Simulation summary

| formula | space group | case | theory | remark | PZC (RPBE) [V] | electrochemical double layer capacitance per unit area at the RPBE level [μF/cm²] |
|---|---|---|---|---|---|---|
| Pd$_2$Rh | P-3m1 | - | RPBE | on (0001) | 0.13 | 16.7 |
| NaSn2S3 | Immm | face: (1 0 3) | RPBE | on (103) | -0.63 | 11.9 |